Computed values

PBEsol+D3(BJ) run on SrSe2 [I4/mmm] (remark: doubtful: it includes the strain energy of another functional's geometry) finished: heat of formation = -1.33 eV atom⁻¹
PET-OMat-S (machine-learned potential) run on Zr3Lu [P-6m2] finished: heat of formation = 0.03 eV atom⁻¹
PBEsol run on Al5P2Sb3 [R3m] finished: heat of formation = -0.23 eV atom⁻¹
HSE06+D3(BJ) run on SiGeS4 [I41/a] finished: heat of formation = -0.66 eV atom⁻¹
HSE06 run on Al4CoAs4Se [R3m] finished: heat of formation = -0.65 eV atom⁻¹
r2SCAN run on AlCuBaSi2 [I-4m2] finished: heat of formation = -0.32 eV atom⁻¹
LDA run on Sn3As2S6 [P-3] finished: heat of formation = -0.33 eV atom⁻¹
HSE06 run on AlZn2Pd3 [Cmmm] finished: heat of formation = -0.84 eV atom⁻¹